Calculated properties

r2SCAN meta-GGA run on B2 Fe3 Ni1 [Cmcm, No. 63], biaxially strained by -1% in the (001) plane finished: magnetic moment = 1.2 Bohr magnetons per atom
DFT (PBE) run on HfZrSi2O8 [C222] (remark: doubtful) finished: reciprocal of the direction-averaged inverse hole effective mass = 4.887 m_e